Within transition-state theory on r²SCAN+rVV10, the reaction SnH4(g) + H* → SnH3* + H2(g) (exchange with a surface group; the two bonds swap partners) at a surface Ge atom next to Si on H-terminated Si(001)-(2×1) (lateral cell area of 2.36 nm²) (remark: not checked against measurements) is found to have a log10 r (r in s⁻¹ per free site), from the gas phase at 1 Torr and 400 °C of -9.5, a log10 r (r in s⁻¹ per free site), from the gas phase at 1 Torr and 600 °C of -6.5, a log10 r (r in s⁻¹ per free site), from the gas phase at 1 Torr and 800 °C of -4.6, a log10 r (r in s⁻¹ per free site), from the gas phase at 1 Torr and 1000 °C of -3.3 and a log10 of the rate constant in s⁻¹ from the adsorbed state at 400 °C of -1.2.